1. Ti2V3Mo2 (C2/m, #12): HSE06 density of states within about 0.4 eV of the Fermi level 0.956 states/eV per atom
2. manganese monoboride (MnB) (I4_1/amd, #141), substitutional nickel impurity at the manganese site (NiMn), site fraction 1/16: HSE06 density of states within about 0.4 eV of the Fermi level 0.238 states/eV per atom, spin polarisation near the Fermi level -8.14 %, net spin moment of the cell 37.63 μB, largest spin moment on one atom 2.848 μB
3. Sc6NiGa5 (010) (Cmmm, #65), film 20.8 angstroms in thickness: r2SCAN+rVV10 (remark: doubtful: it includes the strain energy of another functional's geometry) surface energy 1.42 J/m²
4. CaCdI4 (C2/m, #12), isolated sheet, number of layers: 1: HSE06+D3 cleavage energy 0.12 J/m²
5. Zr2W2C3 (11-20) (R-3m, #166), film 7.8 angstroms in thickness: HSE12s (remark: doubtful: the cells may differ in a second way, such as a distortion that only some of them made, so their differences needn't come from the stated change) work function 3.38 eV
6. Pb3SSeTe (P3m1), Bi substituting for Se (site 2 of 2), 1 in 6: v2-sregTM calculated widest gap near the Fermi level 0.424 eV, calculated gap between filled and empty levels 0.000 eV
7. Mg3IrAu2 (P4/mmm), (110) surface, 11.0 Å film: HSE06 (remark: doubtful: it includes the strain energy of another functional's geometry) surface energy 1.28 J/m²
8. Ti2RuB2 (P4/mbm, #127): HSE06 density of states within about 0.2 eV of the Fermi level 0.121 states/eV per atom
9. InGaPSb (11-20) (P3m1, #156), film 6.3 angstroms in thickness: r2SCAN electron affinity 4.64 eV
10. SrGaSiH (P3m1), (11-20) surface, 4.2 Å film: GW (G0W0@PBE) calculated smallest direct gap 2.208 eV
11. AgHS (110) (Ama2, #40), film 4.3 angstroms in thickness: HSE12s electron affinity 2.31 eV
12. Hf6MoAl (100) (I4/mmm, #139), film 6.8 angstroms in thickness: r2SCAN surface energy 1.90 J/m²
13. TaNb2Mo8 (C2/m): r2SCAN density of states within about 0.4 eV of the Fermi level 0.503 states/eV per atom
14. magnesium germanium phosphide (MgGeP2) (P-4m2, #115), neutral antisite phosphorus on the germanium sublattice (PGe), 32-atom cell, chemical potentials of the pure elements: PBEsol+D3(BJ) (remark: doubtful: it includes the strain energy of another functional's geometry) formation energy 0.97 eV
15. IrCo2NiGa4 (R-3m): PBEsol density of states within about 0.2 eV of the Fermi level 0.495 states/eV per atom, spin polarisation near the Fermi level -26.03 %, largest spin moment on one atom 0.539 μB
16. Co2Ga2Sn (0001) (P-3m1, #164), film 4.9 angstroms in thickness: r2SCAN+rVV10 density of states within about 0.2 eV of the Fermi level 0.590 states/eV per atom